First-principles data

IrCo₃Ti₄Ge₄ (Pm, #6); MS0 (remark: doubtful: it includes the strain energy of another functional's geometry); mixing energy relative to TiIrGe and TiCoGe in the Pnma structure: 4.017 meV per atom